Computed values

When the SnGa<sub>4</sub>Ba<sub>4</sub>Se<sub>12</sub>(0 0 1) surface [No. 114] (top layer 2 Se, then 2 Se, from the bulk band edges) is calculated with HSE06, the IP is 6.3 eV.

When the lanthanum zinc pentaborate(1 0 -1) surface [No. 14] (top layer O, then B (out of BO<sub>2</sub>), 2 O (out of BO<sub>2</sub>) and O, from the bulk band edges) is calculated with HSE06, the IP is 8.6 eV.

When the RuFeO<sub>4</sub>(1 0 -1) surface [No. 14] (top layer 2 O, then FeRu, from the bulk band edges) is calculated with r2SCAN, the IP is 6.9 eV.

When the double perovskite MgBa<sub>2</sub>TeO<sub>6</sub>(1 0 0) surface (top layer half a plane of Ba, then O, from the bulk band edges) is calculated with HSE06, the IP is 5.0 eV.

When the β-zinc(II) oxalate(0 1 1) surface (top layer O, then O and C, from the bulk band edges) is calculated with r2SCAN, the IP is 7.8 eV.

When the trihafnium tetranitride(2 0 1) surface [No. 12] (top layer N, then Hf, from the bulk band edges) is calculated with HSE06, the IP is 6.1 eV.

We ran r2SCAN on the (100) surface of Ca2Al(SO4)2ClF2·4H2O [I4/m] (ending in O over O2H2, from the bulk band edges) and found that its IP is 7.9 eV.

When the Sc<sub>3</sub>BiS<sub>6</sub>(1 0 -1) surface [No. 11] (top layer S, then Sc, from the bulk band edges) is calculated with HSE06, the IP is 6.3 eV.